Computed values

[GLLB-SC] KNaBi₂Te₄ in R3̄m, No. 166: band gap calculated with the GLLB-SC functional = 2.10 eV
[GLLB-SC] Ga₄SnSb₂Te in I4̄2m, No. 121: band gap calculated with the GLLB-SC functional = 0.34 eV